DFT results

When Al₁₀CoMo (space group No. 148) is calculated with MACE-MPA-0 (machine-learned potential), the lowest optical phonon at the zone centre (negative if imaginary) is 76.00 cm⁻¹. When Bi3SbSe3Te3 (space group Cm) is calculated with r²SCAN, the shortest distance from Se to its first shell of neighbours is 2.820 Å and the longest distance from Se to its first shell of neighbours is 3.197 Å. When GeSi₃C₃Sn (space group No. 5) is calculated with GGA-PBEsol (remark: doubtful: the gap is so narrow that the bands may be inverted), the hole mass (harmonic mean over directions) is 0.551 m_e. When R8 Ge (space group R-3) is calculated with r²SCAN, the density of states within about 0.2 eV of the Fermi level is 0.069 states/eV per atom and the energy relative to the P63/mmc structure is 166.0 meV/atom. When Al₂MgCGe (space group No. 156) (at 3 GPa) is calculated with r²SCAN, the lattice constant a is 3.715 Å, the lattice constant c is 6.209 Å, the density is 3.646 g/cm³, the mean distance to the nearest neighbour is 2.259 Å, the shortest distance from C to its first shell of neighbours is 2.052 Å and the longest distance from C to its first shell of neighbours is 2.172 Å. When Sn₂Cu₃Ag₃ (space group No. 38) (+1.6% biaxial strain in the (001) plane, other dimensions held) is calculated with GGA-PBEsol, the density of states within about 0.2 eV of the Fermi level is 0.277 states/eV per atom and the mean in-plane stress, positive in tension is 3.537 GPa. We ran DFT-LDA on InTiO₃ (space group No. 161) and found that its formation energy is -2.5 eV per atom. When InLiO₂ (space group No. 141) is calculated with GGA-PBEsol, the formation energy is -1.8 eV per atom.